Computed values

Ag2CuTi (P3m1)
functional: DFT (PBEsol)
V/N: 15.4 Å³ per atom